{"formula": "amorphous InGaZnO4 of low density (5.24 g/cm³)", "case": "In atom (bonded to 5 O; 3.31 Å from the defect) at an O vacancy holding one H (charge +1; as H on metal; the missing O was bonded to 2 Ga and 1 Zn; nearest metals Ga at 1.9 Å, Zn at 2.7 Å, Ga at 3.1 Å, Zn at 3.2 Å and Ga at 3.3 Å)", "xc": "r2SCAN", "remark": "such values missed their lab check, which had only other elements; a learned potential made the glass", "¹¹⁵In C_Q [MHz]": 341, "EFG asymmetry parameter η": 0.70}